At the r2SCAN with HSE06's shift level, a-Ta0.53W0.24Si0.23O2.51 (remark: a learned potential made the glass) shows a calculated optical band gap (Tauc) of 4.248 eV and an index of refraction at 633 nm of 1.921.
According to r2SCAN with HSE06's shift, amorphous Hf64Al29Zr7 oxide (remark: a learned potential made the glass) has a calculated optical band gap (Tauc) of 5.474 eV and an index of refraction at 633 nm of 2.018.
According to r2SCAN with HSE06's shift, glassy 71.7SnO2-8.7In2O3-13SiO2-6.5ZnO (mol%) (remark: a learned potential made the glass) has a calculated optical band gap (Tauc) of 2.413 eV and an index of refraction at 633 nm of 2.035.
According to r2SCAN with HSE06's shift, a-Si0.42B0.21Al0.2P0.17O1.88 (remark: a learned potential made the glass) has a calculated optical band gap (Tauc) of 7.494 eV and an index of refraction at 633 nm of 1.462.
At the r2SCAN with HSE06's shift level, a-Si0.51Sr0.34Al0.15O1.58 (remark: a learned potential made the glass) shows a calculated optical band gap (Tauc) of 6.234 eV and an index of refraction at 633 nm of 1.613.
According to r2SCAN with HSE06's shift, a-In0.61Mg0.24Ga0.08W0.07O1.48 (remark: a learned potential made the glass) has a calculated optical band gap (Tauc) of 3.011 eV and an index of refraction at 633 nm of 2.047.
At the r2SCAN with HSE06's shift level, a-Nb0.41Ti0.38Ta0.21O2.31 (remark: a learned potential made the glass) shows a calculated optical band gap (Tauc) of 4.138 eV and an index of refraction at 633 nm of 2.265.
According to r2SCAN with HSE06's shift, amorphous silicon boron oxynitride (B/(Si+B) = 0.22, N/(N+O) = 0.53) (remark: a learned potential made the glass) has a calculated optical band gap (Tauc) of 5.060 eV and an index of refraction at 633 nm of 1.750.
At the r2SCAN with HSE06's shift level, amorphous Ta53Si25Sr22 oxide (remark: a learned potential made the glass) shows a calculated optical band gap (Tauc) of 4.993 eV and an index of refraction at 633 nm of 1.881.
According to r2SCAN with HSE06's shift, a-Hf0.57Al0.28Si0.15O1.86 (remark: a learned potential made the glass) has a calculated optical band gap (Tauc) of 5.760 eV and an index of refraction at 633 nm of 1.878.
At the r2SCAN with HSE06's shift level, amorphous As28Sb23Se25Te24 (remark: a learned potential made the glass; this method failed a lab check: Tauc gap, between like materials) shows a calculated optical band gap (Tauc) of 0.958 eV.
According to r2SCAN with HSE06's shift, a-Si0.5Al0.24B0.17Mg0.09O1.7 (remark: a learned potential made the glass) has a calculated optical band gap (Tauc) of 6.609 eV and an index of refraction at 633 nm of 1.534.
According to r2SCAN with HSE06's shift, a-Ge0.28Si0.36Te0.36 (remark: a learned potential made the glass; this method failed a lab check: Tauc gap, between like materials) has a calculated optical band gap (Tauc) of 0.741 eV.
At the r2SCAN with HSE06's shift level, a-Hf0.95La0.05O1.98 (remark: a learned potential made the glass) shows a calculated optical band gap (Tauc) of 5.408 eV and an index of refraction at 633 nm of 2.081.
According to r2SCAN with HSE06's shift, amorphous silicon boron aluminum oxynitride (B/(Si+B+Al) = 0.28, Al/(Si+B+Al) = 0.25, N/(N+O) = 0.47) (remark: a learned potential made the glass) has a calculated optical band gap (Tauc) of 5.036 eV and an index of refraction at 633 nm of 1.750.
At the r2SCAN with HSE06's shift level, a-Si0.61Al0.25B0.14O1.8 (remark: a learned potential made the glass) shows a calculated optical band gap (Tauc) of 6.841 eV and an index of refraction at 633 nm of 1.496.